DFT results

Within HSE06, the C_Si substitutional defect near the nitrided SiO2/4H-SiC(11-20) interface (3.7 Å into the 4H-SiC from interface 1, at a site bonded to 4 C) (remark: one site in one model) is found to have a spin-only total magnetic moment of the supercell, charge state -1 of 1 μ_B, a minimum bond length at the C atom (C–C bond), charge state -1 of 1.559 angstrom, a net atomic charge on the C atom from IAO population analysis, charge state -1 of -0.02 e and a maximum Hirshfeld spin moment on a single atom (C), charge state -1 of 0.45 μ_B.